| Formula | Symmetry | Case | Method | Remark | Result |
|---|---|---|---|---|---|
| La3CuSnSe7 | P63 | uniaxial ε_[11-20] = -4.5%, ε_⊥ = 0 | PET-MAD-S 1.6+D3(BJ) (machine-learned potential) | doubtful | lowest q = 0 optical phonon frequency ν_opt (minus sign if imaginary) 19.03 1/cm |
| SnSTe | P63mc | - | rev-vdW-DF2 | - | lowest q = 0 optical phonon frequency ν_opt (minus sign if imaginary) 26.66 1/cm |
| MgLuZn | P-62m | - | HSE06 | - | lowest q = 0 optical phonon frequency ν_opt (minus sign if imaginary) 69.98 1/cm |
| W3MoS5Se3 | P3m1 | +1.6% uniaxial strain along [11-20] | HSE06+D3(BJ) | - | lowest q = 0 optical phonon frequency ν_opt (minus sign if imaginary) 22.04 1/cm |
| WRu3 | P63/mmc | lattice fixed to that of TaRu3 | PBEsol | - | lowest q = 0 optical phonon frequency ν_opt (minus sign if imaginary) 93.27 1/cm |
| ScPb | Cmcm | - | PBEsol | - | lowest q = 0 optical phonon frequency ν_opt (minus sign if imaginary) 40.11 1/cm |
| GaNbO4 | C2/m | biaxial ε_∥ = +1.5%, (001) plane | PBEsol | - | lowest q = 0 optical phonon frequency ν_opt (minus sign if imaginary) 95.08 1/cm; ⟨ε_∞⟩ 4.614; mean long-wavelength refractive index 2.148 |
| CdTlPSe | R3m | - | PET-MAD-S 1.6 (machine-learned potential) | - | lowest q = 0 optical phonon frequency ν_opt (minus sign if imaginary) 31.90 1/cm |
| Zr2InSn | P4/mmm | - | SG4 | - | lowest q = 0 optical phonon frequency ν_opt (minus sign if imaginary) 90.26 1/cm |
| Ca2OTe | I-42d | - | SevenNet-l3i5 (machine-learned potential) | - | lowest q = 0 optical phonon frequency ν_opt (minus sign if imaginary) 63.25 1/cm |
| CdHgZn2Se4 | P3m1 | shear strain of +4.5% between the [11-20] and [1-100] directions | Stillinger-Weber (force field) | - | lowest q = 0 optical phonon frequency ν_opt (minus sign if imaginary) 40.64 1/cm |
| RuPtGa2 | P4/mmm | - | PET-MAD-S 1.6 (machine-learned potential) | - | lowest q = 0 optical phonon frequency ν_opt (minus sign if imaginary) 111.0 1/cm |
| beta-Co2As2O7 | - | at p = 15 GPa | r2SCAN | doubtful: the cells may be in different spin or electronic states, so their differences needn't come from the stated change | lowest q = 0 optical phonon frequency ν_opt (minus sign if imaginary) -149.1 1/cm |
| CaFeMnP2 | I-4m2 | - | PBEsol | - | lowest q = 0 optical phonon frequency ν_opt (minus sign if imaginary) 198.5 1/cm |
| LiAsN2 | I-42d | - | HSE06 | - | lowest q = 0 optical phonon frequency ν_opt (minus sign if imaginary) 303.6 1/cm |
| TiW6 | R-3m | - | PBEsol | - | lowest q = 0 optical phonon frequency ν_opt (minus sign if imaginary) 135.3 1/cm; ab-plane electron-phonon resistivity at room temperature 4.710 μΩ-cm; phonon-limited electrical resistivity ρ_c at room temperature 5.746 μΩ-cm; electron-phonon coupling constant λ 0.176; average distance an electron travels between collisions at room temperature 21.85 nm |